DFT results

Compound & Symmetry & System & Theory & Remark & Result \\
\hline
ordered PdGe0.2Si0.8 & P4/mmm, tetragonal & lattice parameters set to Ru5GeSi4 values & r2SCAN & doubtful & density of states within about 0.2 eV of the Fermi level 0.276 states/eV per atom \\
antifluorite Mg2Ge & Fm-3m & - & LDA & without LO-TO splitting & highest zone-center phonon 258 cm⁻¹ \\
YGe3 & Cmcm & -1% uniaxial strain along [010] & optB86b-vdW & - & density of states within about 0.2 eV of the Fermi level 0.319 states/eV per atom \\
CuSbSe & Pnma, orthorhombic & - & PET-OMAD-S (machine-learned potential) & without LO-TO splitting & highest zone-center phonon 214 cm⁻¹ \\
MgTaRh2 & P4/mmm & - & TPSS & - & density of states within about 0.2 eV of the Fermi level 0.756 states/eV per atom; mean Fermi velocity 3.741 10⁵ m/s \\
CoNi2Fe3 & C2/m, monoclinic & - & SevenNet-0 (machine-learned potential) & - & bulk modulus 137 GPa \\
CuAlSn2O6 & R3, rhombohedral & under 4 GPa pressure & PBEsol & - & theoretical band gap 0.00 eV \\
MnCo2AuN & P4/mmm, tetragonal & lattice parameters set to MnCo2CuN values & PBEsol & - & density of states within about 0.2 eV of the Fermi level 0.927 states/eV per atom; spin polarisation near the Fermi level -19.38 %; largest spin moment on one atom 2.315 μB \\